Calculated properties

crystal & space group & system & functional & remark & result \\
\hline
Sr₂SbAs₃O₁₂ & P6₃/mcm & - & HSE06 & - & theoretical band gap Eg 5.21 eV \\
Mg4Zn4As2Te3Se2 & R3m & - & r²SCAN+rVV10 & - & magnetization M 0.00 Bohr magnetons per atom \\
Zr2O2SeS & P4mm & - & r²SCAN+rVV10 & - & volume per atom 14.3 Å³/atom \\
Bi₂Zr₆O₁₅ & Pc & - & HSE06 & - & theoretical direct band gap 3.55 eV \\
CuCdScS₃ & R3m & - & DD-r²SCANH with spin-orbit coupling & - & DD-r2SCANH minimum direct gap minus fundamental gap 0.39 eV \\
ScZrNi & P4/mbm & compare: structure & RPBE against the same structure relaxed again & - & E − E_ref (RPBE, ref: lower-energy structure in the trial report) 73 meV per atom \\
CoNi₅Cu₅ZnH₆ & Pmmm & - & r²SCAN & - & shear elastic modulus 65 GPa; modulus of elasticity in tension 175 GPa \\
RbNaTlGaF6 & F-43m & (111) surface & r²SCAN & - & surface energy γ 0.46 J/m2 \\
Ca₂₄Sn₄O₃₁S & P4mm & - & r²SCANh & - & theoretical band gap Eg 4.17 eV \\
HgSn₇S₈ & Pmc2₁ & - & HSE06 & - & theoretical energy gap including spin-orbit interaction 1.31 eV \\
LaBiO₄ & P2/c & - & r²SCAN & - & bulk modulus 117 GPa \\
chalcopyrite-type CuPN₂ & - & - & HSE06 & - & theoretical band gap Eg 3.29 eV \\
LaIrO₃ & Pnma & - & HSE06 & - & volume per atom 12.6 Å³/atom \\
Ga₅Al₃GeO₁₄ & P1 & - & r²SCAN & - & shear elastic modulus 114 GPa; modulus of elasticity in tension 295 GPa \\
Mg₃Ag₅ & Pmma & no spin & r²SCAN & - & enthalpy of formation -0.16 eV atom⁻¹ \\
Ti₂MoHg & P4/mmm & - & r²SCAN+rVV10 & - & volume per atom 16.9 Å³/atom \\
NbMnCo & Imma & - & r²SCAN & - & volume per atom 13.3 Å³/atom \\
Mg₃Pt₅B & P6̄2m & - & r²SCAN & - & ΔE vs. competing phases 36 meV per atom; density of states at the Fermi energy 0.25 per eV per atom \\
Pr₄N₂F & R3̄m & - & PBEsol & 4f moments left out; the magnetic order is undecided & maximum magnetic moment on an individual atom 0.05 Bohr magnetons; saturation magnetization 0.05 T; spin polarization ratio at the Fermi energy (absolute value) 1 % \\
LuSbSe3 & C2/c & - & r²SCAN+rVV10 & - & magnetization M 0.00 Bohr magnetons per atom \\
ScTi₂N₂ & R3̄m & V_N (q = 0) defect & r²SCAN & - & vacancy-induced change in total magnetic moment 0.00 Bohr magnetons \\
Ti₂₉O₁₄N₂₁ & R3̄ & - & r²SCAN & - & theoretical band gap Eg 0.00 eV \\
Cs₂SiTe₃ & C2/m & - & r²SCAN & - & magnetization M 0.00 Bohr magnetons per atom \\
MoBe₂ & I4/mmm & - & r²SCAN & - & shear elastic modulus 74 GPa; modulus of elasticity in tension 195 GPa \\
Sc2Sn3Bi & I41/amd & - & r²SCAN & - & volume per atom 24.7 Å³/atom \\
LiCu₃TiTe₄ & P4̄3m & Hᵢ defect & r²SCAN, against HSE06's band edges & - & position of the defect's donor level below E_CBM 1.09 eV; energy of the defect's acceptor level (E_VBM = 0) 1.03 eV; ionization energy of the deepest defect level, measured from the nearer band edge 0.73 eV \\
Ga4Hf3O12 & C2/m & - & r²SCAN & - & volume per atom 12.1 Å³/atom \\
Cd₃Zn₇Cl₁₆ & P1̄ & - & r²SCAN+rVV10 & - & magnetization M 0.00 Bohr magnetons per atom \\
Zr₃Ge₂AsSeS₂ & P4/nmm & - & r²SCAN & - & volume per atom 18.5 Å³/atom \\
In4Sb3Se & I-42m & (211) surface & r²SCAN+rVV10 & - & surface energy γ 0.41 J/m2 \\
Ni₂TlPb₂Bi₄(001) surface & Pmn2₁ & no spin & r²SCAN & - & surface energy γ 0.13 J/m2 \\
Tl₂CuTaTe₄ & C2/c & - & r²SCAN+rVV10 & - & theoretical direct band gap 1.25 eV \\